tetragonal PtZnAl$_4$ (I422, no. 97), uniaxially strained by +0.8% along [001]; LDA; density of states within about 0.2 eV of the Fermi level: 0.352 states/eV per atom; energy relative to the unstrained cell: 0.549 meV/atom; uniaxial stress, positive in tension: 1.241 GPa
rhombohedral PbZnSe$_2$ (R$\bar{3}$m, no. 166); PBEsol (remark: doubtful); density of states within about 0.2 eV of the Fermi level: 0.053 states/eV per atom